CaPbTi2O6 (Amm2) was studied in r2SCAN, where its a-axis hole mass mh,a equals 1.2 m_0, its c-axis hole mass mh,c equals 1.2 m_0 and its hole effective mass along the b axis equals 1.5 m_0.